{"compound": "η2-CuAl(001) (Al/Cu-terminated, axes b < c < a) with a CN adlayer", "system": "1.23 nm² cell", "method": "optB88-vdW//rev-vdW-DF2", "remark": "not checked against measurements; lies above a mixture of thinner and denser layers in rev-vdW-DF2", "mean formation energy per adsorbate at 4.9 per nm², referenced to CH4(g), NH3(g) and H2(g) [eV]": 1.96}
{"compound": "Al(CH3) overlayer on Al-terminated D023-ZrAl3(110)", "system": "1.47 nm² cell", "method": "r2SCAN+rVV10//rev-vdW-DF2", "remark": "not checked against measurements; lies above a mixture of thinner and denser layers in rev-vdW-DF2", "average formation energy per adsorbate at a coverage of 2.7 nm⁻², relative to bulk Al and gas-phase CH4 and H2 [eV]": 0.20}
{"compound": "an adlayer of dmap on Al-terminated NiAl(100)", "system": "1.49 nm² cell, dmap: 1-dimethylamino-2-propoxide", "method": "RPBE//rev-vdW-DF2", "remark": "not checked against measurements; a forced packing, past saturation", "coverage-dependent average formation energy per adsorbate, θ = 5.4 nm⁻², relative to CH4, H2O, NH3 and H2 in the gas phase [eV]": 6.42, "coverage-dependent average formation energy per adsorbate, θ = 6.0 nm⁻², relative to CH4, H2O, NH3 and H2 in the gas phase [eV]": 7.07}
{"compound": "atomic O adlayer on the Al/Cu-terminated θ-CuAl2(101) surface", "system": "1.41 nm² cell", "method": "RPBE//rev-vdW-DF2", "remark": "not checked against measurements", "ΔE_f per adsorbate at 0.7 nm^-2 vs. O2(g), mean [eV]": -3.40}